First-principles data

amorphous WO3, reaction W-O + HF → W-F + H-O of one molecule with one W-O bond, at one 1.93 Å bond picked as typical, with the attacked W bonded to 6 O, and the leaving O to 2 W at an angle of 109° to the bond by r²SCAN on r²SCAN+rVV10 geometries (remark: not checked against measurements; a learned potential made the glass; its cells are open ones, with large voids; the search is unsure in glasses with a metal) => energy of the molecule beside the bond before it reacts (relative to the free gas and the empty glass) -0.35 eV
amorphous silicon oxycarbide with 9% C and no H (modelled as Si42C10O64), reaction Si-C + HBr → Si-Br + H-C of one molecule with one Si-C bond, at one 1.85 Å bond picked as typical, with the attacked Si bonded to 3 O and 1 C, and the leaving C to 4 Si at angles of 106°, 114° and 122° to the bond by rev-vdW-DF2 on r²SCAN+rVV10 geometries (remark: not checked against measurements; the glass is a bond-switching model) => energy of the molecule beside the bond before it reacts (relative to the free gas and the empty glass) -0.44 eV
amorphous SiOCN with 11% H (modelled as Si40O40N18C10H14), reaction Si-C + CH3OH → Si-OCH3 + H-C of one molecule with one Si-C bond, at one 1.86 Å bond picked as typical, with the attacked Si bonded to 2 O, 1 N and 1 C, and the leaving C to 2 H and 2 Si at angles of 109°, 110° and 112° to the bond by rev-vdW-DF2 on r²SCAN+rVV10 geometries (remark: not checked against measurements; the glass is a bond-switching model) => energy of the molecule beside the bond before it reacts (relative to the free gas and the empty glass) -0.80 eV
amorphous SrTiO3, reaction Sr-O + NH3 → Sr-NH2 + H-O of one molecule with one Sr-O bond, at one 2.5 Å bond picked as typical, with the attacked Sr bonded to 8 O, and the leaving O to 1 Ti and 3 Sr at angles of 94°, 106° and 114° to the bond by r²SCAN+rVV10 (remark: not checked against measurements; a learned potential made the glass; other bonds change too; the search is unsure in glasses with a metal) => energy of the molecule beside the bond before it reacts (relative to the free gas and the empty glass) 0.71 eV
GeS2 glass, reaction S-S + HBr → S-Br + H-S of one molecule with one S-S bond, at one 2.05 Å bond picked for a low transition state, with the attacked S bonded to 1 S and 1 Ge, and the leaving S to 1 S and 1 Ge at an angle of 101° to the bond by PBE0-D3(BJ) on r²SCAN+rVV10 geometries (remark: not checked against measurements; a learned potential made the glass) => energy of the molecule beside the bond before it reacts (relative to the free gas and the empty glass) -0.51 eV
amorphous TeO2, reaction Te-O + NH3 → Te-NH2 + H-O of one molecule with one Te-O bond, at one 1.84 Å bond picked for a low transition state, with the attacked Te bonded to 4 O, and the leaving O to 1 Te by rev-vdW-DF2 on r²SCAN+rVV10 geometries (remark: not checked against measurements; a learned potential made the glass) => energy of the molecule beside the bond before it reacts (relative to the free gas and the empty glass) 0.30 eV
ZrSiO4 glass, reaction Zr-O + NH3 → Zr-NH2 + H-O of one molecule with one Zr-O bond, at one 1.93 Å bond picked for a low transition state and for a low product, with the attacked Zr bonded to 7 O, and the leaving O to 2 Zr at an angle of 116° to the bond by r²SCAN+rVV10 (remark: not checked against measurements; a learned potential made the glass; other bonds change too; the search is unsure in glasses with a metal) => energy of the molecule beside the bond before it reacts (relative to the free gas and the empty glass) -0.83 eV
amorphous SiO2 with one OH group to six Si (modelled as Si36O75H6), reaction Si-O + H2S → Si-SH + H-O of one molecule with one Si-O bond, at one 1.59 Å bond picked as typical, with the attacked Si bonded to 4 O, and the leaving O to 2 Si at an angle of 172° to the bond by PBE0-D3(BJ) on r²SCAN+rVV10 geometries (remark: not checked against measurements; the glass is a bond-switching model) => energy of the molecule beside the bond before it reacts (relative to the free gas and the empty glass) 0.26 eV